DFT results

With AM05, we obtain for FeCoPd in P3m1 (+2% uniaxial deformation along [0001]) a N(E) within ~0.2 eV of EF of 1.237 states/eV per atom, a mean magnitude of the group velocity on the Fermi surface of 2.364 10⁵ m/s, a spin polarization near EF of -72.80 % and a highest spin moment of any atom of 2.690 μ_B.
Calculations on Ti2HfCN2 in P3m1 (+2.4% biaxial strain in the (0001) plane, other dimensions held) with DFT-PBE yield a N(E) within ~0.2 eV of EF of 0.363 states/eV per atom.
Calculations on CdZnO2 in P4/mmm with PBE+D3(BJ) yield a N(E) within ~0.2 eV of EF of 0.082 states/eV per atom.
With DFT-PBEsol, we obtain for tetragonal dimolybdenum nitride ((001) biaxial strain, ε = -1.5%) a N(E) within ~0.2 eV of EF of 0.667 states/eV per atom, a strain energy per atom of 9.947 meV/atom and an average in-plane stress (σxx + σyy)/2 (tensile > 0) of -9.416 GPa.
With DFT-PBEsol, we obtain for AgIn in C2/m a N(E) within ~0.2 eV of EF of 0.367 states/eV per atom, a mean magnitude of the group velocity on the Fermi surface of 11.05 10⁵ m/s, a Voigt–Reuss–Hill shear modulus of 11.10 GPa, a Hill Young's modulus EH of 31.59 GPa, a Drude ħω_p (rms average over x, y and z) of 8.982 eV and a ρ0λ averaged over transport directions of 8.213 10⁻¹⁶ Ω m².
Calculations on AgAu2Sn in F-43m with DFT (LDA) yield a N(E) within ~0.2 eV of EF of 0.258 states/eV per atom and a mean magnitude of the group velocity on the Fermi surface of 9.404 10⁵ m/s.
With DFT-r2SCAN, we obtain for antifluorite Be2Si ((001) biaxial strain, ε = +1%) a N(E) within ~0.2 eV of EF of 0.119 states/eV per atom, a strain energy per atom of 0.973 meV/atom and an average in-plane stress (σxx + σyy)/2 (tensile > 0) of 1.380 GPa.
With LDA+SOC, we obtain for Ba2Hf2Se3Te3 in P-6m2 a N(E) within ~0.2 eV of EF of 0.269 states/eV per atom.
Calculations on Ni2Ge in P63/mmc with PBE+SOC yield a N(E) within ~0.2 eV of EF of 0.600 states/eV per atom.
Calculations on IrOS in P3m1 with DFT-r2SCAN yield a N(E) within ~0.2 eV of EF of 0.915 states/eV per atom and a mean magnitude of the group velocity on the Fermi surface of 2.202 10⁵ m/s.
With WC, we obtain for Pt in Fm-3m (-1.5% biaxial strain in the (001) plane) a N(E) within ~0.2 eV of EF of 1.847 states/eV per atom and a mean magnitude of the group velocity on the Fermi surface of 4.099 10⁵ m/s.
Calculations on CuIn3 in P4/mmm (lattice parameters set to AgIn3 values) with DFT-PBE (remark: doubtful) yield a N(E) within ~0.2 eV of EF of 0.443 states/eV per atom.
With DFT-PBE, we obtain for Pb2HfNbO6 in Fm-3m a N(E) within ~0.2 eV of EF of 0.404 states/eV per atom.
Calculations on Hf2S2SeTe in P3m1 (on the lattice of Mo2S2SeTe) with rev-vdW-DF2 yield a N(E) within ~0.2 eV of EF of 0.726 states/eV per atom.
Calculations on alpha-Sn in Fd-3m with r2SCAN+D3(BJ) yield a N(E) within ~0.2 eV of EF of 0.025 states/eV per atom.
Calculations on AuTlGe in P6_3mc with PW91 yield a N(E) within ~0.2 eV of EF of 0.485 states/eV per atom.